{"formula": "amorphous SiO2 with a surface OH density of 4.1 nm⁻²", "case": "Cl atom (in ClHHfO; bonded to Hf; accepting an H bond from O) of the adsorbed product of the step (O)2HfCl2* + H2O → (O)2HfCl(OH)* + HCl (earlier: HfCl4 binds at O-H and loses Cl as HCl, then the grafted group loses Cl as HCl to another O-H), adsorption density 0.69 nm⁻²", "xc": "r2SCAN+rVV10", "remark": "one small patch, and a learned potential made the glass; the surface is metastable, as it has a lower form; the product may have lower forms", "Cl-Hf bond distance [Å]": 2.47, "hydrogen-bond distance to the H of the donor O–H group [Å]": 2.12, "vertical offset Δz from the highest non-H atom of the pre-adsorption surface [Å]": 1.3}